Calculated properties

F-transfer step from adsorbed BF3 to the Ir(111) surface, BF3* → BF2* + F* by rev-vdW-DF2 → B-F distance in the transition state (breaking bond) 2.16 Å, magnitude of the transition state's imaginary frequency (rigid slab) 158 cm-1, net Bader charge on the adsorbate in the transition state -0.43 e, zero-point correction to the forward barrier -0.05 eV
F-transfer step from adsorbed BHF2 to the Mo(110) surface, BHF2* → BHF* + F* by rev-vdW-DF2 → B-F distance in the transition state (breaking bond) 1.87 Å, magnitude of the transition state's imaginary frequency (rigid slab) 279 cm-1, net Bader charge on the adsorbate in the transition state -0.97 e, zero-point correction to the forward barrier -0.04 eV